Calculated properties

compound; symmetry; case; functional; remark; result; measured
InAl3P2As2; R3m, rhombohedral; under an applied pressure of 1 GPa; PBE+D3; -; hole eff. mass (directional harmonic avg.) 0.271 m_e; -
Li2PbGeS4; I-4, tetragonal; -; PBE+D3; -; hole eff. mass (directional harmonic avg.) 0.975 m_e; -
ordered In0.2Ga0.8N; I-4, tetragonal; -; DFT (PBE); -; hole eff. mass (directional harmonic avg.) 0.299 m_e; -
MgZnSi2N4; Pc, monoclinic; under an applied pressure of 5 GPa; DFT (PBEsol); -; hole eff. mass (directional harmonic avg.) 1.117 m_e; -
Sr2ZrSnO6; I4/m; -; WC; doubtful; hole eff. mass (directional harmonic avg.) 2.422 m_e; -
LiNbO3; C2/m; -; DFT (PBEsol); -; hole eff. mass (directional harmonic avg.) 1.472 m_e; -
B2 CsI; -; under an applied pressure of 2 GPa; DFT (PBEsol); -; hole eff. mass (directional harmonic avg.) 0.798 m_e; -
Bi3AsO7; P-1, triclinic; -0.5% isotropic strain within the (001) plane; DFT (PBE); -; "hole eff. mass (directional harmonic avg.) 1.851 m_e; E_strain 0.457 meV per atom; mean in-plane stress σ∥ (positive = tensile) -0.699 GPa"; -
InAlO3; I4/mcm, tetragonal; -; DFT (PBE); doubtful; hole eff. mass (directional harmonic avg.) 2.340 m_e; -
InSc2BN4; P3m1; -; mBJ; -; hole eff. mass (directional harmonic avg.) 0.756 m_e; -
AgBF4; Cmcm, orthorhombic; -; LAK; doubtful; hole eff. mass (directional harmonic avg.) 5.237 m_e; -
ScNbO4; Cmmm, orthorhombic; [001]–[100] shear strain: +4.5%; DFT (PBEsol); -; "hole eff. mass (directional harmonic avg.) 2.172 m_e; E_strain 8.984 meV per atom; σ_shear 5.346 GPa"; -
Bi2Te2Se; -; 2D slab, -0.75% in-plane biaxial strain; DFT (r2SCAN); -; "hole eff. mass (directional harmonic avg.) 0.340 m_e; E_strain 1.030 meV per atom; average in-plane stress (tensile positive) -0.625 N/m"; -
AlB3N4; P-6m2, hexagonal; under an applied pressure of 4 GPa; DFT (LDA); -; hole eff. mass (directional harmonic avg.) 1.228 m_e; -
ordered Sn0.25Si0.75O2; C2, monoclinic; under an applied pressure of 5 GPa; DFT (PBEsol); -; hole eff. mass (directional harmonic avg.) 2.401 m_e; -
Cs2Cu2TiSe4; P42/mcm; at 0.5 GPa; DFT (PBE); doubtful; hole eff. mass (directional harmonic avg.) 1.191 m_e; -
thortveitite-type In2Si2O7; -; under an applied pressure of 5 GPa; DFT (PBE); doubtful; hole eff. mass (directional harmonic avg.) 2.053 m_e; -
LiBiHf2O6; C2/m, monoclinic; ε_biax = +1.6% in the (001) plane, all other strains zero; DFT (PBE); -; "hole eff. mass (directional harmonic avg.) 2.165 m_e; E_strain 3.462 meV per atom; mean in-plane stress σ∥ (positive = tensile) 2.519 GPa"; -
ScInSi2O7; C2, monoclinic; -; DFT (PBE); -; "hole eff. mass (directional harmonic avg.) 2.401 m_e; GH 65.77 GPa; modulus of elasticity (Hill average) 172.7 GPa"; -
In2GaAl3N6; Cm, monoclinic; -; DFT (PBEsol); doubtful; hole eff. mass (directional harmonic avg.) 0.573 m_e; -
AgBr; F-43m; +1.5% biaxial strain in the (001) plane; GFN1-xTB (tight binding); -; "hole eff. mass (directional harmonic avg.) 1.328 m_e; E_strain 0.817 meV per atom; mean in-plane stress σ∥ (positive = tensile) 0.280 GPa"; "unstrained AgBr (Fm-3m): hole mass = 0.79 m_e (single crystal, polaron mass; one of two values from band anisotropy, cyclotron resonance)"
YAlO3; R32, rhombohedral; uniaxially strained by -1.2% along [1-100]; WC; doubtful; hole eff. mass (directional harmonic avg.) 1.655 m_e; -
NaLiClBr; R3m, rhombohedral; uniaxially strained by -2.25% along [0001]; LDA (VWN); doubtful; hole eff. mass (directional harmonic avg.) 1.020 m_e; -
Ga5AlP6; P3m1, trigonal; -; r²SCAN+D3(BJ); -; hole eff. mass (directional harmonic avg.) 0.253 m_e; -